{"formula": "FeSeS(010) surface", "sg": "P2_1/c, No. 14", "case": "11.0 Å film", "xc": "DFT-PBEsol", "remark": "doubtful: the gap is so narrow that the bands may be crossed or inverted", "theoretical lowest direct bandgap [eV]": 0.211}
{"formula": "SrRh2Ga2", "sg": "Cmme, No. 67", "xc": "HSE12", "density of states within about 0.4 eV of the Fermi energy [states/eV per atom]": 0.292}
{"formula": "Mg2Zn2Al", "case": "slab cut parallel to the (100) plane, about 13 Å thick (on the ordered crystal's own axes), with Ca for the outermost Mg", "xc": "HISS", "density of states within about 0.2 eV of the Fermi energy [states/eV per atom]": 0.344}
{"formula": "ScAgSe2(100) surface", "sg": "P2_12_12_1, No. 19", "case": "9.9 Å film", "xc": "DFT-HSE06", "surface energy per unit area [J/m²]": 0.51}
{"formula": "MgLa2", "sg": "Fmmm, No. 69", "xc": "TM", "theoretical VBM–CBM gap [eV]": 0.00}
{"formula": "PdSn5", "sg": "Fmmm, No. 69", "case": "Zn atom occupying a Pd lattice site, 1 in 4", "xc": "DFT (LDA)", "density of states within about 0.4 eV of the Fermi energy [states/eV per atom]": 0.448}
{"formula": "Mn2PtGe", "sg": "P4/mmm, No. 123", "case": "In atom occupying a Ge lattice site, 1 in 8", "xc": "PET-OMat-S (machine-learned potential)", "ΔE_sub [eV]": 0.59}
{"formula": "C15 TiCo2", "case": "Cd atom occupying a Ti lattice site, 1 in 8", "xc": "SCAN+rVV10", "density of states within about 0.4 eV of the Fermi energy [states/eV per atom]": 1.297}
{"formula": "Tb2Mo3Si4", "sg": "P21/c", "case": "(010) surface, 10.2 Å film", "xc": "DFT-PBEsol", "total magnetic moment per atom [μ_B/atom]": 1.33}
{"formula": "Sc2InS4", "sg": "I4_1/amd, No. 141", "case": "Se atom occupying a S lattice site, 1 in 16", "xc": "DFT-r2SCAN", "lattice parameter a [Å]": 7.668, "c [Å]": 10.85, "average bond length at the dopant site (4 nearest neighbors) [Å]": 2.687, "relative variation of the volume per atom [%]": 1.149}
{"formula": "BaAg6P2", "sg": "P4/mmm, No. 123", "case": "neutral missing Ag atom (14-fold site), 36-atom cell", "xc": "DFT-HSE06", "remark": "doubtful", "density of states within about 0.4 eV of the Fermi energy [states/eV per atom]": 0.196}
{"formula": "RuRh2Co(110) surface", "sg": "P4/mmm, No. 123", "case": "7.5 Å film", "xc": "DFT-PBEsol", "density of states within about 0.2 eV of the Fermi energy [states/eV per atom]": 1.417, "DOS spin polarization near E_F [%]": -27.64, "largest single-site spin moment (m_max) [μB]": 1.770}